Calculated properties

## F on O's site in amorphous In-Zn oxide (In:Zn = 1:2), mean over sites
HSE06 (relaxed in HSE06) results
remark: a learned potential made the glass; not checked against measurements; a lower hop is often missed; one hop doesn't show how mobile it is
minimum single-hop activation energy for F migration, q = +1: 1.18 eV

## polar orthorhombic (Pca21) HfO2 with Se on 1.56% of the anion sites, stress-free, Hf32O63Se cell, uniform polarization reversal with the polar and spacer layers swapping roles
PBEsol results
remark: the same calculation in r2SCAN+rVV10 missed its lab check; real films switch at far lower fields
E_c (intrinsic, max. path slope, forward): 12.9 MV/cm
intrinsic coercive field from max. dE/dP along the path, backward switching: 12.3 MV/cm

## Re_6 cluster on the clean m-HfO2(-111) surface, putative global minimum, unreacted with the surface
PBEsol results
remark: the same calculation in r2SCAN+rVV10 missed its lab check; a cluster changed between flat and heaped in this method; the flat form isn't level
energy per metal atom referenced to the bulk phase of the metal: 2.77 eV
per-atom atomization energy of the supported cluster, to free atoms and the bare surface: 6.02 eV

## Al diffusion along the coincidence interface of Cu(111) with Al-terminated wurtzite AlN(0001), domain-matched at 13:9 surface unit cells, 13.9° twist, AlN carrying strains of -2.2% and -2.2%
r2SCAN results
remark: this method missed its lab check; an idealized interface
Q = E_f + E_m along [-101] (E_f = 0 if no defect must form): 1.85 eV
Q = E_f + E_m along [1-21] (E_f = 0 if no defect must form): 1.85 eV
change in diffusion activation energy from bulk to boundary (direction of lowest activation energy): -0.04 eV
activation energy in the easiest direction minus the bulk value, plus the segregation energy: -0.03 eV

## amorphous Hf2Si2O5N2 network, reaction Si-N + H2 → Si-H + H-N of one molecule with one Si-N bond, at one 1.68 Å bond picked as typical, with the attacked Si bonded to 2 O and 2 N, and the leaving N to 2 Si and 1 Hf at angles of 126° and 134° to the bond
transition-state theory on r²SCAN+rVV10 results
remark: not checked against measurements; a learned potential made the glass; the search is unsure in glasses with a metal; the attacked bond doesn't fully break; a higher saddle may lie on the way; no tunnelling or back reaction
log10 of the reaction rate constant k in s⁻¹ at 400 °C, starting from the molecular precursor state beside the bond: -1.4
log10(r/s⁻¹) for the per-bond rate r at 400 °C and an equilibrium gas pressure of 1 bar: -14.4
log10 of the reaction rate constant k in s⁻¹ at 900 °C, starting from the molecular precursor state beside the bond: 4.1
log10(r/s⁻¹) for the per-bond rate r at 900 °C and an equilibrium gas pressure of 1 bar: -5.6

## perovskite SrHfO3 with 1 Bi_Sr and 1 Na_Sr substitutions in 8 formula units, most stable configuration found, fully relaxed, P1 symmetry, pseudocubic a ≤ b ≤ c, clamped single-domain values at 0 K
PBEsol results
remark: the same calculation in r2SCAN+rVV10 missed its lab check; a very soft mode makes the permittivity uncertain along one axis; functionals give different space groups; the cell is polar, so this may be a frozen ferroelectric's response
mean static dielectric constant ε_0: 57.1
static dielectric constant ε_0 in the a direction: 52.4
total (electronic + ionic) dielectric constant along b: 40.4
static dielectric constant along c: 78.6

## reaction Al(CH3CH(CH2)CH3)3* → Al(CH3CH(CH2)CH3)2* + CH3CH(CH2)CH3* on Al-terminated RuAl(100) precovered with 6.2 CO per nm², in-plane cell area 1.61 nm²
harmonic transition-state theory on RPBE//rev-vdW-DF2 results
remark: the layer rearranges into a higher form than its reference, and a lower one may exist; an adsorbed state may be short-lived; the barrier may be far too high, as the path may not begin at the reactant's lowest pose; only an estimate, as no saddle converged; may be too fast, as any rise to the separated fragments isn't counted; the reactant is unbound in this method, so this means little
log10 of the forward rate constant in s⁻¹ at 200 °C: -2.2
log10 of the forward rate constant in s⁻¹ at 300 °C: 0.5
log10 of the forward rate constant in s⁻¹ at 400 °C: 2.4

## zirconium diboride [P6/mmm], vacancy-mediated migration of Ti, Zr-site species + V_Zr pair, chemical-potential range cut off by elemental precipitation or spontaneous vacancies, stability against other compounds not imposed
r2SCAN results
remark: this method missed its lab check; may not be converged with the cell's size; diffusion in real samples may be far faster
E_a for diffusion, equilibrium c_v, Zr-rich: 10.98 eV
E_a for diffusion, equilibrium c_v, B-rich: 7.78 eV